Calculated properties

[the study of adsorption in HSE06 (starting from r2SCAN's structures)] InGaSeS₂ (space group Cmc2₁), (010)-oriented surface: HSE06 adsorption energy of CO = 0.00 eV
[the study of adsorption in HSE06 (starting from r2SCAN's structures)] CuInSiTe₄ (space group I4̄), (100)-oriented surface: HSE06 adsorption energy of CO = -0.58 eV